Computed values

| crystal | symmetry | system | theory | result |
|---|---|---|---|---|
| rhombohedral gallium aluminum nitride (Ga<sub>2</sub>AlN<sub>3</sub>) | R3 | -1.2% biaxial strain in the (0001) plane | GGA-PBE | lowest zone-centre optic mode frequency (negative when imaginary) 151.9 1/cm; relative permittivity ε<sub>r</sub> (electronic contribution, averaged over directions) 5.373 |
| cubic TiSiO<sub>4</sub> | F-43m | started as F-43m | GGA-PBEsol | lowest zone-centre optic mode frequency (negative when imaginary) 17.79 1/cm; relative permittivity ε<sub>r</sub> (electronic contribution, averaged over directions) 2.597; static refractive index n(0) averaged over directions 1.612; birefringence (n<sub>e</sub> − n<sub>o</sub>) 0.000 |
| rock-salt ZrN | - | +3% biaxial strain in the (001) plane, other dimensions held | PET-MAD-S 1.6 (machine-learned potential) | lowest zone-centre optic mode frequency (negative when imaginary) 399.5 1/cm |
| trigonal indium gallium gold arsenide (In<sub>2</sub>Ga<sub>3</sub>AuAs<sub>6</sub>) | P3m1 | - | PET-OMAD-S (machine-learned potential) | lowest zone-centre optic mode frequency (negative when imaginary) 22.23 1/cm |